Calculations on a Sb_Ge center (site 6 of 8) in SnGe2 (Cm, monoclinic) (1 in 24) with HSE03 yield a density of states within about 0.4 eV of the Fermi level of 0.161 states/eV per atom.

With DFT-PBEsol, we obtain for a neutral V_F center (site 2 of 5) in BaAgF5 (P-1, triclinic) (28-atom cell, from the pure elements) a formation energy of 2.13 eV.

Calculations on Cs3SbTe3 (R3m) with DFT-r2SCAN yield a hole mass (harmonic mean over directions) of 1.195 m_e.

With r2SCANh, we obtain for KAuTe (P63/mmc, hexagonal) a calculated gap between filled and empty levels of 0.000 eV.

With DFT-r2SCAN, we obtain for the (110) surface of Cu5Al4 (I4/mmm, tetragonal) (11.1 Å film) (remark: doubtful: the k-mesh, or the interpolation on it, may be too coarse) a work function of 4.51 eV.

With SevenNet-0 (machine-learned potential), we obtain for BaMgO2 (Pnma, orthorhombic) a lowest optical phonon at the zone centre (negative if imaginary) of 34.02 cm⁻¹.

With DFT-PBEsol, we obtain for Cr substituting for Fe (site 1 of 4) in ScTi3Fe8 (R3m) (1 in 24) (remark: doubtful) a density of states within about 0.4 eV of the Fermi level of 1.076 states/eV per atom, a spin polarisation near the Fermi level of -9.14 %, a net spin moment of the cell of 28.75 μB and a largest spin moment on one atom of 1.642 μB.

Calculations on a slab cut parallel to the (110) plane of ScNi (about 9 Å thick) with DFT-HSE06 yield a work function of 3.48 eV.

Calculations on a neutral V_N center in Ba2IrAgN (P4/mmm, tetragonal) (30-atom cell) with DFT-PBEsol yield a density of states within about 0.4 eV of the Fermi level of 0.456 states/eV per atom.

With PET-OMAD-S (machine-learned potential), we obtain for YScPd2Ga2 (P-3m1, trigonal) (remark: without LO-TO splitting) a highest zone-center phonon frequency of 228 cm⁻¹.

Calculations on Fe4Pt3Cu2 (C2/m) with PET-OMat-S (machine-learned potential) yield a bulk modulus of 154 GPa.

Calculations on Ta5Ti3C8 (C222, orthorhombic) with DFT-PBEsol yield a density of states within about 0.4 eV of the Fermi level of 0.298 states/eV per atom.

Calculations on a Fe_Rh center in RhPt3 (I4/mmm, tetragonal) (1 in 8) with MACE-MPA-0 (machine-learned potential) yield a substitution energy of -0.86 eV.

Calculations on CoB (Pnma) with optPBE-vdW yield a formation energy of -0.36 eV per atom.

With MACE-MPA-0 (machine-learned potential), we obtain for In2Hf2O7 (C2/m, monoclinic) (remark: doubtful: the cell is unstable against strain in DFT) a shear modulus (Hill average) of 27.79 GPa, a Young's modulus (Hill average) of 76.39 GPa, a Poisson's ratio (Hill average) of 0.375, a longitudinal speed of sound in a polycrystal of 4.528 km/s, a transverse speed of sound in a polycrystal of 2.028 km/s and an elastic Debye temperature of 272.5 K.

With DFT-r2SCAN, we obtain for Ni6Ag2SnPb11 (Pm, monoclinic) a density of states within about 0.4 eV of the Fermi level of 0.480 states/eV per atom.

Calculations on Ta3W2Mo (P2/m) with DFT-r2SCAN yield a shortest distance between two atoms of 2.682 Å.

Calculations on a neutral H_i center in FeNi6Zn (P4/mmm, tetragonal) (32-atom cell, from the pure elements) with DFT-r2SCAN (remark: doubtful: it includes the strain energy of another functional's geometry) yield a formation energy of -0.05 eV.

Calculations on the (100) surface of YRh2Zn4 (P42/mnm, tetragonal) (3.7 Å film) with PET-OMat-S (machine-learned potential) yield a surface energy of 1.23 J/m².

With DFT-r2SCAN, we obtain for a N_O center in MnRhAsO (P4/nmm, tetragonal) (1 in 8) a density of states within about 0.4 eV of the Fermi level of 0.238 states/eV per atom, a net spin moment of the cell of 0.003 μB and a largest spin moment on one atom of 3.992 μB.

With DFT-r2SCAN, we obtain for the (11-20) surface of Sn2Ge3C (P3m1, trigonal) (5.9 Å film) a density of states within about 0.2 eV of the Fermi level of 0.442 states/eV per atom.

With DFT-PBEsol, we obtain for the (11-20) surface of Y2AsSb (P63/mmc) (4.2 Å film) an ionization potential of 4.78 eV.

Calculations on a neutral Ge interstitial in Ge8S3Se5 (P1) (32-atom cell, from the pure elements) with DFT-HSE06 (remark: doubtful: it includes the strain energy of another functional's geometry) yield a formation energy of 2.28 eV.

With OFR2, we obtain for MgNb2Ir3 (P4/mmm, tetragonal) a density of states within about 0.2 eV of the Fermi level of 0.806 states/eV per atom.

Calculations on a Ge_Pb center (6-fold site) in lead(II,IV) oxide (P42/mbc, tetragonal) (1 in 12) with DD-r2SCANH yield a calculated widest gap near the Fermi level of 2.616 eV and a calculated gap between filled and empty levels of 2.616 eV. Experimentally, undoped Pb3O4 (red lead, P42/mbc) has a band gap of 2.25 eV.

Calculations on a neutral Al vacancy in Sr3TiAl2O9 (P-3m1) (45-atom cell, from the pure elements) with DFT-PBEsol yield a formation energy of 13.23 eV.

With r2SCAN+rVV10, we obtain for the (100) surface of BaSnNb2O8 (C2/m, monoclinic) (4.5 Å film) an electron affinity of 4.08 eV.

Calculations on U2PN2 (I4/mmm) with DFT-PBEsol yield an elastic constant C44 of -18.01 GPa and a largest spin moment on one atom of 1.071 μB. When U2PN2 (P-3m1) is measured, the ordered moment is 1.7 μB (for U, 4.2 K).

Calculations on an ultrathin sheet of lead(II) iodide with HISS yield an ionization potential of 7.26 eV.

Calculations on a neutral V_Zn center (site 3 of 3) in CdZn3STe3 (Pm, monoclinic) (32-atom cell) with DFT-r2SCAN yield a mean outward shift of the defect site's first shell of neighbours of -0.125 Å and a largest shift of a host atom of 0.172 Å.

With DFT-HSE06, we obtain for TaIr8Al27 (Cm, monoclinic) (close pair) (remark: doubtful: it includes the strain energy of another functional's geometry) an interaction energy of the pair (negative for attraction) of 0.044 eV.

With vdW-DF2, we obtain for a slab cut parallel to the (110) plane of LiCaCoH6 (about 9 Å thick, with F for the outermost H) an electron affinity of 3.67 eV.